First-principles data

gaseous MoOClBr⁺, doublet, cation of: bromochlorooxomolybdenum by ωB97X-D3(BJ) -> energy of zero-point vibrations 0.156 eV
gaseous Sn(SH)4, name: tetrakis(sulfanyl)tin by ωB97X-D3(BJ) -> energy of zero-point vibrations 1.027 eV
gaseous guan, name: the neutral radical of the N,N'-diisopropyl-2-dimethylamidoguanidinato ligand by ωB97X-D3(BJ) -> energy of zero-point vibrations 7.844 eV
gaseous IrBr(CO)⁺, doublet, cation of: bromo(carbonyl)iridium by ωB97X-D3(BJ) -> energy of zero-point vibrations 0.256 eV